Computed values

| Compound | Symmetry | Theory | Remark | Formation enthalpy [eV/atom] |
|---|---|---|---|---|
| In5AlAs6 | P3m1 | optB88-vdW | doubtful: it includes the strain energy of another functional's geometry | -0.27 |
| Nb6InBi | Pm-3 | MACE-MPA-0 (machine-learned potential) | - | -0.02 |
| BaCuSeF | P4/nmm | DFT (PBEsol) | - | -2.04 |
| NbVW | P3m1 | MACE-MPA-0 (machine-learned potential) | - | -0.01 |
| Y4AsBi3 | Cmmm | PET-MAD-S 1.6 (machine-learned potential) | - | -1.28 |
| HgMg4Se2Te3 | R3m | SevenNet-0 (machine-learned potential) | - | -0.85 |
| Hf2GaC | P63/mmc | SOGGA | - | -0.83 |
| Ti2Au2CuZnAl2 | P-4m2 | DFT (LDA) | doubtful: it includes the strain energy of another functional's geometry | -0.35 |
| Zr3Ti3CuSe2 | P-62m | SevenNet-0 (machine-learned potential) | - | -0.62 |
| ordered Mg0.5Cd0.5O | R-3m | WC | doubtful: it includes the strain energy of another functional's geometry | -1.87 |
| Rb3KN4F2 | Cm | DFT (r2SCAN) | - | -1.23 |
| BaAlInO4 | P63 | MACE-MPA-0 (machine-learned potential) | - | -2.54 |